According to r2SCAN meta-GGA, V$_2$MoO$_6$ (space group P4$_2$/mnm, #136) has a lattice constant a of 4.663 Å, a lattice constant c of 8.308 Å, a density of 5.402 g/cm³, a mean distance to the nearest neighbour of 1.913 Å and a shortest distance between two atoms of 1.881 Å.
According to DFT (PBEsol), a (001)-oriented ScSbTe surface (space group Pnma, #62) (14.5 Å thick layer) (remark: doubtful: the gap is so narrow that the bands may be crossed or inverted) has a calculated band gap of 0.1 eV.
According to SOGGA11, epsilon-TiO (remark: doubtful: the average over energy may be far from the value at the Fermi level itself, and can even change the other way) has a density of states within about 0.4 eV of the Fermi level of 0.255 states/eV per atom.
At the r2SCAN meta-GGA level, a (010)-oriented TaVGe surface (space group Pnma, #62) (5.1 Å thick layer) shows a density of states within about 0.2 eV of the Fermi level of 0.604 states/eV per atom, a spin polarisation near the Fermi level of 34.09 % and a largest spin moment on one atom of 1.974 μB.
According to DFT-LDA, a neutral magnesium vacancy defect (Va$_{\mathrm{Mg}}$) in MgIn$_2$VO$_6$ (space group R3, #146) (40-site supercell) has a density of states within about 0.4 eV of the Fermi level of 0.268 states/eV per atom, a spin polarisation near the Fermi level of 67.43 %, a net spin moment of the cell of 2 μB and a largest spin moment on one atom of 0.547 μB.
According to DFT (PBEsol), the (10-11) surface of Sc2Hf3N4 (space group P-3m1) (10.8 Å film) has a calculated band gap of 0.0 eV.
According to r²SCAN-L, a neutral interstitial nitrogen atom (N$_{\mathrm{i}}$) in HfZr$_5$C$_5$ (space group P$\bar{1}$, #2) (33-site supercell) has a density of states within about 0.4 eV of the Fermi level of 0.248 states/eV per atom.
According to DFT-LDA, TiTa$_2$Ru$_6$Al$_3$ (space group P$\bar{3}$m1, #164) has a density of states within about 0.4 eV of the Fermi level of 0.510 states/eV per atom.
According to PET-OMat-S (machine-learned potential), Si substituting for Ga in Sc2Ag3Ga2 (space group C2/m) (1 in 8) has a substitution energy of -0.1 eV.
At the r2SCAN meta-GGA level, a neutral palladium vacancy defect (VPd) (site 4 of 4) in TaPd$_9$Zn$_2$ (space group P4/mmm, #123) (48-site supercell) shows a density of states within about 0.4 eV of the Fermi level of 0.642 states/eV per atom.
At the DFT (PBEsol) level, a silicon-on-carbon substitution (SiC) (site 2 of 2) in Zr$_5$NbC$_6$ (space group C2/m, #12) (1 in every 18 substituted) shows a substitution energy of 2.5 eV.
At the r2SCAN meta-GGA level, PtNiF$_2$ (space group R$\bar{3}$m, #166) shows a lattice constant a of 2.765 Å and a lattice constant c of 27.30 Å.
At the r2SCAN meta-GGA level, a neutral arsenic vacancy defect (VAs) in Zr$_6$CoAs$_2$ (space group P31m, #157) (27-atom cell, chemical potentials of the pure elements) shows a defect formation energy of 4.9 eV.
At the PBEsol+D3 level, CsIF (space group I4/mmm, #139) shows a volume of 33 Å³ per atom.
At the DFT (PBEsol) level, MnFe$_3$Co$_2$SnSi (space group P$\bar{4}$m2, #115) shows a density of states within about 0.4 eV of the Fermi level of 0.779 states/eV per atom, a largest spin moment on one atom of 2.791 μB and an energy of mixing from Mn4Co2SnSi and Fe4Co2SnSi in the P-4m2 structure of -4.519 meV/atom.
At the MS-PBEl level, the (010) surface of TiNi5 (space group Cmmm) (5.3 Å film) (remark: doubtful: it includes the strain energy of another functional's geometry) shows a surface energy of 2.3 J/m².
According to MACE-MPA-0 (machine-learned potential), Rh$_2$AgSn$_2$ (space group P4/mbm, #127) has an energy of formation of -0.3 eV per atom.
At the MACE-MPA-0 (machine-learned potential) level, La$_3$P$_2$S (space group P$\bar{3}$m1, #164) (remark: without LO-TO splitting) shows a top optical phonon of 254 cm⁻¹.
At the GAM level, a (010)-oriented K$_2$Li$_2$ThS$_4$ surface (space group C2/m, #12) (4.1 Å thick layer) (remark: doubtful: it includes the strain energy of another functional's geometry) shows a surface energy of 0.4 J/m².
According to optB88-vdW, TaWS3Se (space group Cm) (remark: doubtful: it includes the strain energy of another functional's geometry) has an energy of formation of -1.0 eV per atom.
According to DFT (PBEsol), a gold-on-palladium substitution (AuPd) in MnFe$_2$Pd$_2$Ni$_7$ (space group P$\bar{4}$m2, #115) (1 in every 8 substituted) has a density of states within about 0.4 eV of the Fermi level of 0.826 states/eV per atom, a spin polarisation near the Fermi level of -37.95 %, a net spin moment of the cell of 56.79 μB and a largest spin moment on one atom of 3.462 μB.
According to HSE06 hybrid DFT, a neodymium-on-lanthanum substitution (NdLa) in BaLa$_2$O$_4$ (space group Fd$\bar{3}$m, #227) (1 in every 8 substituted) has a calculated gap between filled and empty levels of 4.433 eV, a net spin moment of the cell of 3 μB and a largest spin moment on one atom of 2.898 μB.
According to HSE06 hybrid DFT, Sn$_4$GeSi$_3$ (space group Amm2, #38) has a calculated widest gap near the Fermi level of 0.532 eV and a calculated gap between filled and empty levels of 0.532 eV.
At the DFT (PBEsol) level, a (100)-oriented ZrNbSb surface (space group Pnma, #62) (11.0 Å thick layer) shows a surface energy of 2.3 J/m².
According to r2SCAN meta-GGA, a (110)-oriented Cs$_2$GeBr$_6$ surface (space group Fm$\bar{3}$m, #225) (11.3 Å thick layer) has a calculated band gap of 1.3 eV.
According to HSE06 hybrid DFT, a (010)-oriented slab of ScHf$_5$C$_6$ (~10 Å thick ({110} of the parent cubic lattice), outermost Hf replaced by Ti) has a work function of 4.3 eV.
At the HISS+SOC level, the (110) surface of ScPtPdIn (space group F-43m) (9.2 Å film) (remark: doubtful) shows a density of states within about 0.2 eV of the Fermi level of 0.331 states/eV per atom.
At the DFT (PBEsol) level, YNiGa$_2$ (space group Cmcm, #63) shows a bulk modulus of 103 GPa.
At the r2SCAN meta-GGA level, Bi2SnO5 (space group Cmc21) shows a mean electron mass of 0.58 electron masses.
According to DFT (PBEsol), As substituting for Ag in AgAlS2 (space group P3m1) (1 in 9) (remark: doubtful: the moment doesn't fit the electron count, so bands are partly filled on this k-mesh) has a net spin moment of the cell of 1.85 μB and a largest spin moment on one atom of 0.376 μB.
According to r²SCAN+rVV10, a silver-on-nickel substitution (AgNi) (next to 4 Co, 4 Fe and 4 Ni) in MnFeCo$_2$Ni$_4$ (space group P4mm, #99) (1 in every 16 substituted) (remark: doubtful: it includes the strain energy of another functional's geometry) has a substitution energy of 1.4 eV.
At the PET-MAD-S 1.6 (machine-learned potential) level, a titanium-on-silicon substitution (TiSi) in Zr$_2$Si (space group I4/mcm, #140) (1 in every 8 substituted) shows a substitution energy of 3.4 eV.